Simulation summary

Formula; Case; Theory; Remark; Result
fluorinated bixbyite In2O3(111), with 3.4 F per nm²; reaction In(hfac)3* → In vacancy + In(hfac)3(g) at a top In atom (originally bonded to 3 O and 3 F), 1.78 nm² cell; r2SCAN+rVV10; "not checked against measurements; a state may be metastable"; desorption energy of the etch product 3.37 eV
OH-terminated 4H-SiC(0001) (one OH per surface Si atom); "Hf atom (in C6H18HfN3; bonded to 3 N, and to 3 O of the surface) of the adsorbed product of the step O-H* + Hf(NMe2)4 → O-Hf(NMe2)3* + HNMe2, adsorbed at an areal density of 1.02/nm²"; r2SCAN on r2SCAN+rVV10 geometries; "an idealized termination; the product may have lower forms"; "Bader charge of Hf (ground state) 2.50 e; Bader charge of Hf (with the core hole, counting its charge) 2.53 e; adsorbate's gain of Bader electrons with the core hole (which overstates the charge transfer) 0.28"
formation of MoCl₃* and Cl* from MoCl₄* on the Mo/N-terminated β-Mo₂N(001) slab; -; RPBE//rev-vdW-DF2; this method puts whole depositions too far uphill; reaction energy (each species adsorbed separately) 0.21 eV
amorphous InGaZnO_x (In/Ga/Zn molar ratio 10/1/1); In atom (bonded to 4 O at 2.01 to 2.06 Å), defect-free, melt-quenched sample 4; r2SCAN with semicore states; "such values missed their lab check, which had only other elements; a learned potential made the glass; the sign means little, as η is near 1"; quadrupole coupling C_Q of ¹¹⁵In 92 MHz
gaseous AsS2; name: arsenic disulfide; ωB97M-V//ωB97X-D3(BJ); spin-contaminated; change in the cation's energy on relaxing from the neutral's geometry (the cation is rearranged) -1.58 eV
extra Zn atom in organosilicate glass (SiCOH) with one methyl group to three Si; EF = E_CBM − Eg/2; r2SCAN+rVV10 on r2SCAN geometries; "not checked against measurements; the glass is a bond-switching model; no lower charge was tried"; most stable charge state 0.00 e
initially clean Ni(100) after adsorption of 25.0 H atoms per nm²; removal of one surface atom as Ni(g), simulation cell with a 0.96 nm² cross-section parallel to the surface; RPBE//r2SCAN+rVV10; "not checked against measurements; a rebuilt layer, which a real surface needn't reach; an upper bound; its electronic state is in doubt"; removal energy (at the easiest site found, with any ligands taken from the surface) 4.57 eV
electron-impact cracking of SiH₃SiH gas to Si(SiH₃)⁺ + H + 2e⁻; -; CCSD(T)//ωB97X-D3(BJ); not checked against measurements; thermochemical threshold energy at 0 K 10.84 eV